Computed values

We ran r2SCAN on In2SnSiP4 (Fmm2) and found that its elastic constant (C11) is 100 GPa, its elastic constant (C12) is 27.2 GPa, its elastic constant (C13) is 38.6 GPa, its elastic constant (C22) is 176 GPa, its elastic constant (C23) is 50.8 GPa and its elastic constant (C33) is 63.8 GPa.

We ran r2SCAN on Ba9Zn4N (I4/m) and found that its mean Bader basin volume (Ba) is 36.6 Å³, its mean Bader basin volume (Zn) is 49.4 Å³ and its mean Bader basin volume (N) is 19.6 Å³.

When Yb4As2O (I4/mmm) is calculated with r2SCAN, the resistivity times mean free path along worst axis is 338 ×10⁻¹⁶ Ω m².

We ran r2SCAN on Sr2Cu4Ga3Al (P-4m2) and found that its electrons per atom (filled shells, Cu 3d) is 9.7, its band centre from the Fermi level (filled shells, Cu 3d) is -3.23 eV, its electrons per atom (filled shells, Ga 4s) is 1.5, its band centre from the Fermi level (filled shells, Ga 4s) is -6.21 eV, its electrons per atom (filled shells, Ga 4p) is 2.7 and its band centre from the Fermi level (filled shells, Ga 4p) is -2.32 eV.

We ran r2SCAN on HoNi2Ge2 (I4/mmm) and found that its elastic constant (C11) is 218 GPa, its elastic constant (C12) is 70.9 GPa, its elastic constant (C13) is 103 GPa, its elastic constant (C33) is 205 GPa, its elastic constant (C44) is 57.1 GPa and its elastic constant (C66) is 40.8 GPa.

We ran r2SCAN+rVV10 on C20H30N4O10 (P-1) and found that its nearest neighbours (H–O) is 0.97 Å, its nearest neighbours (C–H) is 1.08 Å, its nearest neighbours (C–O) is 1.22 Å, its nearest neighbours (C–C) is 1.35 Å and its nearest neighbours (C–N) is 1.36 Å.

When Sc4Pt2In (P63/mmc) is calculated with r2SCAN, the wavelength (dip in reflectance) is 430 nm and the reflectance (dip in reflectance) is 36 %.

We ran r2SCAN on TiMnRu2 (Fm-3m) and found that its absorption of a small sphere in water (400 to 700 nm) is 8.3 μm²/μm³ and its absorption of a small sphere in water (700 to 1350 nm) is 4.2 μm²/μm³.